Simulation summary

Task: estimate the GW (G0W0@r2SCAN) result for the point defect P_N (site 5 of 8) in YSc₃Al₄N₈ (#8) (with 3.12% phosphorus) (remark: doubtful: the cells may differ in a second way, such as a distortion that only some of them made, so their differences needn't come from the stated change).
Answer: calculated widest DOS gap near the Fermi level E_F 2.143 eV and calculated gap between the highest occupied and lowest unoccupied levels 2.143 eV